{"formula": "Si-N bond breaking by H2O, with assistance from H3PO4, in the water-solvated Si(CH3)(NH2)2-NHSiH3 cluster model of SiCN", "case": "microsolvated by 3 extra waters, 1 mol/L etchant, associative route, not the most favorable path found", "xc": "LC-ωPBE-D3(BJ)/SMD//B3LYP-D4", "remark": "this method missed its lab check; ωB97M-V's Si-N barriers are far below those from measured etch rates", "activation free energy at 25 °C (largest rise from the reactants or any earlier minimum) [kJ/mol]": 45.6}